Task: estimate the HSE06 result for SrCaCdS3 (space group C2/c).
Answer: theoretical smallest direct gap 3.310 eV

Q: What does HSE12s give for BaMgB2O5 (space group C2) (-1% biaxial strain in the (100) plane)?
A: The cell volume per atom is 13.0 Å³ per atom.

Q: What does optB86b-vdW give for TaNi5 (space group P-62m)?
A: The cell volume per atom is 11.6 Å³ per atom.

Q: What does LDA give for AlNbPd2 (space group P4/mmm, #123)?
A: The density of electronic states g(E) within roughly 0.4 eV on either side of the Fermi level is 0.601 states/eV per atom.

Task: estimate the PBEsol result for Ca2PbSe3 (space group P-3m1, #164).
Answer: single-crystal elastic constant C13 38.05 GPa, single-crystal elastic constant C33 85.57 GPa, single-crystal elastic constant C44 43.30 GPa, Hill-averaged Poisson ratio 0.249, isotropic aggregate VP 4.154 km s⁻¹ and shear sound speed (polycrystalline) 2.402 km s⁻¹

Q: What does r2SCAN-L give for C4NbV3 (space group Pm-3m, #221)?
A: The formation energy is -0.53 eV per atom.

Task: estimate the HSE06 result for AgBSeTe (space group I2_12_12_1, #24).
Answer: formation energy -0.02 eV per atom

Task: estimate the PBEsol result for tetragonal O3RuSr (space group I4/mcm, #140) (uniaxial [001] strain of -2%) (remark: doubtful; without LO-TO splitting).
Answer: ω_max(Γ) 724 cm^-1

Task: estimate the TASK result for ordered NiSe0.25Te0.75 (space group R3m, #160).
Answer: density of electronic states g(E) within roughly 0.2 eV on either side of the Fermi level 0.859 states/eV per atom

Task: estimate the PBEsol result for FrYSe2 (space group R-3m) (+1.6% uniaxial strain along [11-20]).
Answer: theoretical smallest direct gap 2.087 eV

Task: estimate the MS2 result for HNTi (space group F-43m, #216).
Answer: theoretical band-gap energy 0.78 eV

Q: What does AM05 give for Bi2CrInO6 (space group R3, #146)?
A: The total magnetic moment per atom is 0.30 μB/atom.

Task: estimate the HSEsol result for LiO8 (space group C2, #5) (-2.4% biaxial strain parallel to (001)) (remark: doubtful: the k-mesh, or the interpolation on it, may be too coarse).
Answer: density of electronic states g(E) within roughly 0.2 eV on either side of the Fermi level 0.180 states/eV per atom

Q: What does PBEsol give for Cs2I4Mg (space group I4/mmm, #139)?
A: The CBM effective mass is 0.43 m₀.

Task: estimate the PET-OMat-S (machine-learned potential) result for CrO2Sn (space group P6_3/mmc, #194) (remark: without LO-TO splitting).
Answer: ω_max(Γ) 576 cm^-1

Q: What does HSE06 give for Ba3F3N (space group P2_1/m, #11)?
A: The lowest zone-centre optic mode frequency (negative when imaginary) is 39.09 cm^-1.